Calculated properties

We ran transition-state theory on rev-vdW-DF2//r²SCAN+rVV10 on the reaction O-Zr(NEtMe)(OH)2* + H2O → O-Zr(OH)3* + HNEtMe (co-reactant's ligand exchange; following O-H* + Zr(NEtMe)4 → O-Zr(NEtMe)3* + HNEtMe and then O-Zr(NEtMe)3* + H2O → O-Zr(NEtMe)2(OH)* + HNEtMe and then O-Zr(NEtMe)2(OH)* + H2O → O-Zr(NEtMe)(OH)2* + HNEtMe; the grafted Zr is bonded to one O and one OH of the surface) on α-cristobalite SiO$_2$(101) surface with 4.9 single silanol groups/nm² (simulation cell of area 1.63 nm²) (remark: r2SCAN+rVV10 missed its lab check on barriers) and found that its log10 of the first-order rate constant in s⁻¹ for barrier crossing from the adsorbed state at 100 °C is 11.3, its log10 of the first-order rate constant in s⁻¹ for barrier crossing from the adsorbed state at 200 °C is 11.4, its log10 of the first-order rate constant in s⁻¹ for barrier crossing from the adsorbed state at 300 °C is 11.4 and its log10 of the first-order rate constant in s⁻¹ for barrier crossing from the adsorbed state at 400 °C is 11.5.